Computed values

Calculations on an O atom (neighbours Ga at 1.89 Å (which has 3 O), Zn at 1.98 Å (4 O), Zn at 2.07 Å (4 O), In at 2.27 Å (6 O); 2.43 Å from the defect) at an O vacancy (charge 0; the missing O was bonded to 2 Ga and 1 Zn; nearest metals Ga at 1.4 Å, Ga at 1.4 Å, Zn at 2.1 Å, In at 3.1 Å and Zn at 3.2 Å) in amorphous In-Ga-Zn oxide (In:Ga:Zn = 1:1:2) with LAK ΔSCF on r2SCAN geometries (remark: not checked against measurements; a learned potential made the glass) yield a core-level O 1s binding-energy shift (relative to its element's mean in the defect-free film) of 0.24 eV.

Calculations on an O atom (bonded to S, and to Al of the surface) of intact adsorbed SO2 on clean NiAl(110) surface (areal coverage of 1.08 per square nanometer) with RPBE ΔSCF on r2SCAN+rVV10 geometries (remark: not checked against measurements) yield a core-level O 1s binding-energy shift (relative to O bonded to S in gaseous SO2, after adding the adsorbate-free surface's work function) of -4.23 eV.

Calculations on an O atom (in ClMoO2; bonded to Mo, and to In of the surface; one of 2 alike) of the adsorbed product of the step MoO2Cl2 → MoO2Cl* + Cl* on clean (111) facet of bixbyite-structured In₂O₃ (areal coverage of 0.56 per square nanometer) with PBEsol ΔSCF on r2SCAN+rVV10 geometries (remark: not checked against measurements; the product may have lower forms) yield a core-level O 1s binding-energy shift (relative to O bonded to Mo in gaseous MoO2Cl2) of -1.94 eV.

With HSE06 ΔSCF on r2SCAN+rVV10 geometries, we obtain for an O atom (in OH; bonded to H, and to Hf of the surface; accepting an H bond from O) of reacted H2O (split into OH (on Hf) and H (on O)) on pristine monoclinic HfO₂(1̄11) (areal coverage of 0.76 per square nanometer) (remark: not checked against measurements; other products may be lower) a core-level O 1s binding-energy shift (relative to O bonded to 2 H in gaseous H2O) of -3.83 eV.

With LAK ΔSCF on r2SCAN geometries, we obtain for an O atom (neighbours Ga at 1.85 Å (which has 3 O), Zn at 1.94 Å (4 O), In at 2.12 Å (6 O); 2.89 Å from the defect) at an O vacancy (charge 0; the missing O was bonded to 1 In, 1 Ga and 1 Zn; nearest metals Ga at 1.6 Å, In at 1.8 Å, Zn at 1.9 Å, Zn at 3.1 Å and Zn at 3.1 Å) in reduced-density amorphous InGaZnO₄ (ρ = 5.53 g cm⁻³) (remark: not checked against measurements; a learned potential made the glass; includes a lasting rearrangement of the glass) a core-level O 1s binding-energy shift (relative to its element's mean in the defect-free film) of -0.42 eV.

With LAK ΔSCF on r2SCAN geometries, we obtain for an O atom (bonded to 1 Ta at 1.72 Å; 4.0 Å into the amorphous Ta2O5 from the electrode's outer plane) in a stack of amorphous Ta₂O₅ capacitor with TiN(001) electrodes (remark: atoms' shifts narrowly missed their lab check; one small model of the interface; the shift's zero is unsure by a few tenths of an eV) a core-level O 1s binding-energy shift (relative to the mean line 3 to 5.5 Å from the metal in the amorphous Ta2O5) of -0.86 eV.

Calculations on an O atom (bonded to 1 Si at 1.61 Å and 1 Hf at 1.98 Å with an angle of 124°; 3.6 Å from the defect's centre; 0.1 Å into the amorphous SiO2 from the interface) at an O vacancy (charge -2; 1.8 Å into the monoclinic HfO2 from the interface) in a stack of (001)-oriented monoclinic HfO₂ on amorphous SiO₂ with r2SCAN ΔSCF on HSE06 geometries (remark: atoms' shifts narrowly missed their lab check; one small model of the interface; includes this model's interface dipole) yield a core-level O 1s binding-energy shift (relative to the mean line inside the monoclinic HfO2 without the defect) of -0.38 eV.

Calculations on an O atom (neighbours Zn at 1.98 Å (which has 4 O), Zn at 2.07 Å (4 O), In at 2.16 Å (6 O), In at 2.18 Å (6 O); 2.74 Å from the defect) at an O vacancy holding one H (charge +1; as H on metal; the missing O was bonded to 2 Ga and 1 Zn; nearest metals Ga at 1.8 Å, Zn at 2.1 Å, Ga at 2.3 Å, Zn at 2.9 Å and In at 3.2 Å) in amorphous indium gallium zinc oxide with an atomic ratio of In:Ga:Zn = 2:1:2 with r2SCAN ΔSCF (remark: not checked against measurements; a learned potential made the glass; without the cell's charged background, about 0.2 eV higher per unit of positive charge) yield a core-level O 1s binding-energy shift (relative to its element's mean in the defect-free film) of -0.25 eV.